Simulation summary

[HSE06 on r2SCAN+rVV10 geometries] isolated slab with 2 metal-atom layers built from bulk P42/nmc HfO2 in the (001) orientation, indexing cell 3.6 Å × 3.6 Å × 5.2 Å, H2O uptake of 2 per 25 Å² per side (remark: not checked against measurements; it may have no barrier to the lower form; sensitive to the arrangement of H; only metastable; the k-mesh can miss a band edge): electron affinity from the bulk band edge for the surface with the higher vacuum level = 0.34 eV, electron affinity χ of the lower-E_vac face, referenced to the bulk conduction band minimum = -0.17 eV
[HSE06 on r2SCAN+rVV10 geometries] a free-standing (111) film of 3 cation layers cut from non-polar orthorhombic (Pbcn) ZrO2, indexed on a 5.0 × 5.6 × 5.2 Å cell, bare (remark: not checked against measurements; the Pbcn crystal isn't quite a minimum; it may have no barrier to the lower form; only metastable; the k-mesh can miss a band edge): electron affinity from the bulk band edge for the surface with the higher vacuum level = 2.19 eV, electron affinity χ of the lower-E_vac face, referenced to the bulk conduction band minimum = 1.70 eV